Calculations on a Ga atom (bonded to 4 O; 3.87 Å from the defect) at an O vacancy holding one H (charge -1; as H on metal; the missing O was bonded to 3 Ga; nearest metals Ga at 1.7 Å, Ga at 1.8 Å, Ga at 2.2 Å, In at 3.2 Å and Ga at 3.4 Å) in amorphous InGaO_x (In/Ga = 1/5) with LAK on r²SCAN geometries (remark: such values missed their lab check; a learned potential made the glass; metals trap two of the electrons, and in HSE06 such forms are almost never as stable as charge +1) yield a ⁷¹Ga quadrupole coupling constant (C_Q) of 20.4 MHz.